{"formula": "low-density amorphous structure of InGaZnO4 at 5.24 grams per cubic centimetre", "case": "O atom (neighbours Ga at 1.92 Å (which has 3 O), Zn at 1.93 Å (3 O), Zn at 1.94 Å (4 O), Zn at 2.08 Å (4 O); 2.83 Å from the defect) at an O vacancy (charge 0; the missing O was bonded to 2 Ga and 1 Zn; nearest metals Ga at 1.5 Å, Ga at 1.6 Å, Zn at 1.9 Å, Zn at 3.1 Å and Ga at 3.7 Å)", "xc": "LAK with a full core hole on r2SCAN geometries", "remark": "such values missed their lab check; a learned potential made the glass", "shift in the O K-edge absorption threshold with respect to the same atom without the defect [eV]": -0.40, "E_centroid(with defect) − E_centroid(without defect) for the same atom's O K-edge absorption [eV]": -0.11}